According to r2SCAN, Zn substituting for Al in Sc2AlN (space group P63/mmc) (1 in 8) has a substitution energy E_sub of 0.56 eV.
According to MACE-MPA-0 (machine-learned potential), the Ta₂MoCo₉(0001) surface (space group P3̄m1) (12.4-Å-thick slab) has a specific surface energy of 2.55 J/m2.
According to optB88-vdW, Co₃AgCu₂ (space group P3m1) has a mean density of states in a window of roughly ±0.2 eV centred on EF of 0.749 states/eV per atom, a degree of spin polarisation around EF of -56.86 % and a max. atomic spin moment ms of 1.634 μ_B.
At the PBEsol level, the (001) surface of KAlS2 (space group C2/c) (5.1 Å film) (remark: doubtful: the cells may differ in a second way, such as a distortion that only some of them made, so their differences needn't come from the stated change) shows a calculated bandgap energy of 3.03 eV.